DFT results

1. amorphous In-Ga oxide (In:Ga = 1:2), In atom (bonded to 5 O at 2.02 to 2.18 Å), defect-free, quenched sample 1: r²SCAN with semicore states (remark: such values missed their lab check, which had only other elements; a learned potential made the glass) quadrupole coupling constant C_Q of ¹¹⁵In 186 MHz
2. ScCl₂* + H* -> ScCl* + HCl* on Al/Sc-terminated Al₃Sc (111): optB88-vdW//rev-vdW-DF2 (remark: the same calculation in rev-vdW-DF2 missed its lab check; only an estimate, as no saddle converged) reaction barrier referenced to the separately adsorbed reactants 2.90 eV
3. gas-phase formation of SiCl(CH₃)₃ and H₂ from SiH(CH₃)₃ and HCl by protonolysis: r²SCAN-D4//ωB97X-D3(BJ) (remark: the same calculation in ωB97M-V missed its lab check on activation energies) ΔH‡(298 K) relative to separated reactants on the singlet surface 106.7 kJ mol⁻¹
4. amorphous mixed oxide of indium, gallium and zinc in the atomic proportions 3:1:2, O atom (bonded to 2 In and 2 Zn; 3.33 Å from the defect) at an O vacancy holding one H (charge +1; as H on metal; the missing O was bonded to 3 In and 1 Zn; nearest metals Zn at 2.0 Å, In at 2.2 Å, In at 2.5 Å, In at 2.5 Å and In at 3.6 Å): HSE06 on r²SCAN geometries (remark: such values missed their lab check; a learned potential made the glass) C_Q(¹⁷O) -2.53 MHz
5. zincblende Ge₀.₅Si₀.₅, calcium at the silicon position: DD-RSH-CAM (remark: not converged with the cell's size; a charge may not be stable) (0/+) level relative to the valence band maximum 0.21 eV, donor ionization energy (0/+) 0.80 eV, acceptor ionization energy (-/0) 0.44 eV, (-/0) level's depth below the conduction band minimum 0.57 eV
6. bare amorphous InGaZnO4, Si atom (in SiH3; bonded to 3 H, and to O of the surface) of reacted SiH4 (split into SiH3 (on O) and H (on Ga)), coverage 0.86 per nm²: HSE06 ΔSCF on r²SCAN+rVV10 geometries (remark: not checked against measurements; one small patch, and a learned potential made the glass; other products may be lower) shift in Si 2p3/2 core ionisation energy relative to silicon attached to 4 H in SiH₄ gas -0.73 eV
7. anatase-phase TiO₂ doped with 3 Ti-site and 1 interstitial Ga per 12-formula-unit cell, lowest arrangement found, stress-free, space group P1, the ideal anatase cell's axes a ≤ b: DFT (LDA) (remark: the same calculation in PBEsol on the r2SCAN+rVV10 structure missed its lab check) high-frequency dielectric constant along a 5.85, ε_∞ along b 5.83, optical permittivity ε_∞ along c 5.54
8. IrAl (Pm-3m), free-standing (110) slab, 0.85 nm thick,, 4 atomic layers: DFT (r2SCAN) Fermi-level DOS per atom 0.376 states/(eV atom)